Calculated properties

At the r2SCAN meta-GGA level, the (B_Si–Li_i) defect complex in quartz (silica) in #154 (charge 0, C1 but nearly C2 symmetry, local vibrational mode: the 4th highest of 4, in a phonon gap) (remark: may lie within the host's longitudinal optical band) shows a share of the mode's kinetic energy (on the defect's B) of 0.66, a share of the mode's kinetic energy (on a nearby Si, the higher in share of 2 such) of 0.04, a share of the mode's kinetic energy (on a nearby Si, the lower in share of 2 such) of 0.04, a share of the mode's kinetic energy (on an O 1.52 Å from the defect's B, the higher in share of 2 such) of 0.03, a share of the mode's kinetic energy (on an O 1.52 Å from the defect's B, the lower in share of 2 such) of 0.03 and a share of the mode's kinetic energy (on an O 1.44 Å from the defect's B, the higher in share of 2 such) of 0.03.
At the r2SCAN meta-GGA level, the (Ti_Si–C_i) defect complex in 4H-silicon carbide (4H polytype, charge 0, Cs symmetry, local vibrational mode: the 3rd highest of 3, mostly of atoms other than the defect's C, in a phonon gap) shows a share of the mode's kinetic energy (on a C 1.34 Å from the defect's C) of 0.56, a share of the mode's kinetic energy (on a nearby Si) of 0.11, a share of the mode's kinetic energy (on a Ti 2.00 Å from the defect's C) of 0.06 and a share of the mode's kinetic energy (on the defect's C) of 0.04.
At the r2SCAN meta-GGA level, a C_Si center in diamond cubic silicon (charge 0, Td symmetry, local vibrational mode: the only one, 3-fold degenerate) shows a share of the mode's kinetic energy (on the defect's C) of 0.80, a share of the mode's kinetic energy (on a Si 2.02 Å from the defect's C, the highest in share of 4 such) of 0.04, a share of the mode's kinetic energy (on a Si 2.02 Å from the defect's C, the 2nd highest in share of 4 such) of 0.04, a share of the mode's kinetic energy (on a Si 2.02 Å from the defect's C, the 3rd highest in share of 4 such) of 0.04 and a share of the mode's kinetic energy (on a Si 2.02 Å from the defect's C, the 4th highest in share of 4 such) of 0.04.
According to r2SCAN meta-GGA, the (C_Al–Cl_O) defect complex in corundum (alumina) (charge +2, C1 symmetry, local vibrational mode: the highest of 3, mainly a stretch of O-C) has a share of the mode's kinetic energy (on the defect's C) of 0.74, a share of the mode's kinetic energy (on an O 1.29 Å from the defect's C, the highest in share of 3 such) of 0.17, a share of the mode's kinetic energy (on an O 1.29 Å from the defect's C, the 2nd highest in share of 3 such) of 0.04, a share of the mode's kinetic energy (on an O 1.29 Å from the defect's C, the 3rd highest in share of 3 such) of 0.03 and an angle of the motion from the c axis (for the defect's C) of 89 degrees.
According to r2SCAN meta-GGA, interstitial H next to interstitial O in monoclinic HfO2 in P21/c (charge +1, at a 3-fold site of O, C1 symmetry, local vibrational mode: the highest of 4, mainly a stretch of O-H) has a share of the mode's kinetic energy (on the defect's H) of 0.94 and a share of the mode's kinetic energy (on an O 0.97 Å from the defect's H) of 0.06.
At the r2SCAN meta-GGA level, the (Si_Hf–V_O) defect complex in hafnium silicate in #141 (charge +2, Cs symmetry, local vibrational mode: the 4th highest of 5, mostly of atoms other than the defect's Si, in a phonon gap) shows a share of the mode's kinetic energy (on an O 1.89 Å from the defect's Si) of 0.30, a share of the mode's kinetic energy (on a nearby Si, the highest in share of 4 such) of 0.20, a share of the mode's kinetic energy (on an O 1.83 Å from the defect's Si, the highest in share of 3 such) of 0.09, a share of the mode's kinetic energy (on an O 1.83 Å from the defect's Si, the 2nd highest in share of 3 such) of 0.08, a share of the mode's kinetic energy (on a nearby Si, the 2nd highest in share of 4 such) of 0.07 and a share of the mode's kinetic energy (on a nearby Si, the 3rd highest in share of 4 such) of 0.07.
At the r2SCAN meta-GGA level, a H_i center in IGZO in #10 (Ga and Zn ordered in rows, charge +1, C1 but nearly Cs symmetry, local vibrational mode: the 3rd highest of 3, a bend or wag of H across its bond to O) (remark: may lie within the host's longitudinal optical band) shows a share of the mode's kinetic energy (on the defect's H) of 0.73, a share of the mode's kinetic energy (on a nearby O) of 0.03 and a share of the mode's kinetic energy (on an O 0.97 Å from the defect's H) of 0.03.
According to r2SCAN meta-GGA, the (Fe_Ga–N_i) defect complex in wurtzite gallium nitride in #186 (charge -1, Cs symmetry, local vibrational mode: the highest of 3, mainly a stretch of N-N) has a share of the mode's kinetic energy (on the defect's N) of 0.49, a share of the mode's kinetic energy (on an N 1.40 Å from the defect's N) of 0.49 and an angle of the motion from the c axis (for the defect's N) of 84 degrees.
According to r2SCAN meta-GGA, the (C_Si–O_N) defect complex in β-silicon nitride (charge -1, C1 symmetry, local vibrational mode: the 2nd highest of 2, mainly a stretch of Si-C, in a phonon gap) (remark: may lie within the host's longitudinal optical band) has a share of the mode's kinetic energy (on a Si 1.95 Å from the defect's C) of 0.03.
At the r2SCAN meta-GGA level, a vacancy of O next to interstitial H in HfZrO4 in Pc (polar orthorhombic phase, Hf and Zr in alternate (001) planes, charge -1, at a 4-fold site of O, C1 symmetry, local vibrational mode: the highest of 2) shows a share of the mode's kinetic energy (on the defect's H) of 0.99.